ωB97M-V//ωB97X-D3(BJ) gives the gas-phase reaction W(CH₃O)Cl₄ + CH₃OH → W(CH₃O)₂Cl₃ + HCl a Eckart tunneling factor at the highest transition state (100 °C) of 1, a Eckart tunneling factor at the highest transition state (200 °C) of 1, a Eckart tunneling factor at the highest transition state (300 °C) of 1 and a Eckart tunneling factor at the highest transition state (400 °C) of 1.